DFT results

W(CO)₆ on an amorphous SiO₂ surface with an Si-CH₃ density of 4.1 nm⁻², undissociated, 0.69 molecules/nm²; HSE06-D3//r2SCAN+rVV10 (remark: not checked against measurements; one small patch, and a learned potential made the glass); adsorption energy (negative if bound) -0.68 eV